First-principles data

- Sc₂RuCd (space group P4/mmm, No. 123): r2SCAN formation energy -0.54 eV/atom
- Pb2TeO5 (space group C2/c): r2SCAN formation energy -1.25 eV/atom